{"compound": "tetragonal Co4 Ni1 Rh1 Ru2", "space_group": "P4/mmm, no. 123", "method": "vdW-DF-C09", "net magnetic moment μ [Bohr magnetons per atom]": 0.32}
{"compound": "rhombohedral B3 Fe17 La2", "space_group": "R-3m, no. 166", "method": "GGA-PBE", "net magnetic moment μ [Bohr magnetons per atom]": 1.58}
{"compound": "monoclinic Cu1 Ge1 O5 Sn1", "space_group": "C2/c, no. 15", "system": "lattice parameters set to CdSnGeO5 values", "method": "GGA-PBEsol", "net magnetic moment μ [Bohr magnetons per atom]": 0.12}
{"compound": "hexagonal Co3 Ni1", "space_group": "P-6m2, no. 187", "system": "(0001) biaxial strain, ε = +0.5%", "method": "r2SCAN-L", "net magnetic moment μ [Bohr magnetons per atom]": 1.43}
{"compound": "TaRhCoZn", "space_group": "F-43m", "system": "+3.6% biaxial strain in the (110) plane, other dimensions held", "method": "GGA-PBEsol", "net magnetic moment μ [Bohr magnetons per atom]": 0.21}
{"compound": "LaVMnP2", "space_group": "I-4m2", "system": "on the lattice of SrVMnP2", "method": "GGA-PBEsol", "remark": "doubtful", "net magnetic moment μ [Bohr magnetons per atom]": 0.25}
{"compound": "rhombohedral Gd1 P2 Y1", "space_group": "R-3m, no. 166", "system": "+2.4% biaxial strain in (0001), no Poisson relaxation", "method": "GGA-PBEsol", "net magnetic moment μ [Bohr magnetons per atom]": 1.74}
{"compound": "Mo2VSe2Te4", "space_group": "P3m1", "method": "DFT-LDA", "net magnetic moment μ [Bohr magnetons per atom]": 0.09}
{"compound": "tetragonal Ca1 Mn2 P2", "space_group": "I4/mmm, no. 139", "system": "(001) biaxial strain, ε = +0.5%", "method": "r2SCAN meta-GGA", "net magnetic moment μ [Bohr magnetons per atom]": 0.58}
{"compound": "zircon-type GdVO4", "system": "+0.5% uniaxial strain parallel to [110]", "method": "r2SCAN meta-GGA", "net magnetic moment μ [Bohr magnetons per atom]": 1.17}
{"compound": "tetragonal Cu3 Ti4 W1", "space_group": "P4/mmm, no. 123", "method": "MS1", "net magnetic moment μ [Bohr magnetons per atom]": 0.30}
{"compound": "tetragonal Fe2 Ge2 Y1", "space_group": "I4/mmm, no. 139", "system": "(001) biaxial strain, ε = +0.75%", "method": "r2SCAN meta-GGA", "remark": "doubtful: it relaxed to a cell whose proportions differ from the given one's by over 8%", "net magnetic moment μ [Bohr magnetons per atom]": 1.06}